Calculated properties

crystal  method  remark  result
gas-phase silyl group transfer between RuCl₄ and SiHCl₃ producing Ru(SiCl₃)Cl₃ and HCl  PBE0-D3(BJ)//ωB97X-D3(BJ)  not checked against measurements; a ground state's spin is unsure  activation enthalpy at 298 K (from separated reactants, singlet path) 88.4 kJ/mol
gas-phase ligand exchange Ti(N(CH3)2)2Cl2 + SiH3N(CH3)2 → Ti(N(CH3)2)3Cl + SiH3Cl  r2SCAN-D4//ωB97X-D3(BJ)  not checked against measurements  activation enthalpy at 298 K (from separated reactants, singlet path) 55.8 kJ/mol
gas-phase oxidative addition Ir(EtCp)(CO) + HCl → IrH(EtCp)Cl(CO)  ωB97M-V//ωB97X-D3(BJ)  this method missed its lab check on activation energies; strong spin-orbit coupling is left out  activation enthalpy at 298 K (from separated reactants, triplet path) 14.2 kJ/mol
metathesis reaction TiI₄ + GeH₄ → TiHI₃ + GeH₃I in the gas phase  CCSD(T)//ωB97X-D3(BJ)  not checked against measurements; its basis overbinds saddles with such heavy atoms, so the barrier is probably too low  activation enthalpy at 298 K (from separated reactants, singlet path) 126.1 kJ/mol
gas-phase protolysis WH2Cp2 + (CH3)2NNH2 → WH(CH3N(CH3)NH)Cp2 + H2  PBE0-D3(BJ)//ωB97X-D3(BJ)  the same calculation in ωB97M-V missed its lab check on activation energies  activation enthalpy at 298 K (from separated reactants, singlet path) 258.8 kJ/mol
gas-phase silyl group transfer between RuF₅ and SiHCl₃ producing Ru(SiCl₃)F₄ and HF  PW6B95-D3(BJ)//ωB97X-D3(BJ)  not checked against measurements; a far lower saddle may exist  activation enthalpy at 298 K (from separated reactants, quartet path) 66.1 kJ/mol
metathesis reaction SiH₃Br + AlH₃ → SiH₄ + AlH₂Br in the gas phase  CCSD(T)//ωB97X-D3(BJ)  not checked against measurements; its basis overbinds saddles with such heavy atoms, so the barrier is probably too low  activation enthalpy at 298 K (from separated reactants, singlet path) 5.5 kJ/mol
gas-phase ligand exchange NbH3Cp2 + AlCl3 → NbH2Cp2Cl + AlHCl2  r2SCAN-D4//ωB97X-D3(BJ)  not checked against measurements; the saddle lies below the separated products  activation enthalpy at 298 K (from separated reactants, singlet path) -3.6 kJ/mol
oxidative addition Ir(CH₂CHCH₂)(CO)₃(g) + CH₃CH₂I(g) → Ir(CH₂CHCH₂)(C₂H₅)I(CO)₃(g)  PW6B95-D3(BJ)//ωB97X-D3(BJ)  the same calculation in ωB97M-V missed its lab check on activation energies; backside and radical paths weren't searched  activation enthalpy at 298 K (from separated reactants, singlet path) 157.4 kJ/mol
formation of Rh(N(CH₃)₂)Cl₂ and SiH₃Cl from RhCl₃ and SiH₃N(CH₃)₂ by gas-phase ligand exchange  r2SCAN-D4//ωB97X-D3(BJ)  not checked against measurements; a ground state's spin is unsure  activation enthalpy at 298 K (from separated reactants, triplet path) -81.0 kJ/mol
gas-phase abstraction reaction of H atoms with Ta(CH₃)₃Cl₂ to give Ta(CH₂)(CH₃)₂Cl₂ and H₂  PBE0-D3(BJ)//ωB97X-D3(BJ)  the same calculation in ωB97M-V missed its lab check on activation energies  activation enthalpy at 298 K (from separated reactants, doublet path) 16.0 kJ/mol
oxidative addition PtCl₂(CO)(g) + HF(g) → PtHCl₂F(CO)(g)  PW6B95-D3(BJ)//ωB97X-D3(BJ)  the same calculation in ωB97M-V missed its lab check on activation energies  activation enthalpy at 298 K (from separated reactants, singlet path) 114.8 kJ/mol
gas-phase protolysis SiH(N(CH3)2)3 + HCOOH → SiH(N(CH3)2)2(OCHO) + HN(CH3)2  PW6B95-D3(BJ)//ωB97X-D3(BJ)  the same calculation in ωB97M-V missed its lab check on activation energies  activation enthalpy at 298 K (from separated reactants, singlet path) -25.7 kJ/mol
gas-phase oxidative addition CuCp + CH3OH → CuH(CH3O)Cp  ωB97M-V//ωB97X-D3(BJ)  this method missed its lab check on activation energies  activation enthalpy at 298 K (from separated reactants, singlet path) 94.6 kJ/mol
the gas-phase protolysis SnCl2I2 + HI → SnClI3 + HCl  ωB97M-V//ωB97X-D3(BJ)  this method missed its lab check on activation energies  activation enthalpy at 298 K (from separated reactants, singlet path) 79.3 kJ/mol
the gas-phase protolysis W(OH)2Cl3 + H2O → W(OH)3Cl2 + HCl  PBE0-D3(BJ)//ωB97X-D3(BJ)  the same calculation in ωB97M-V missed its lab check on activation energies; the saddle lies below the separated products; strong spin-orbit coupling is left out  activation enthalpy at 298 K (from separated reactants, doublet path) 2.8 kJ/mol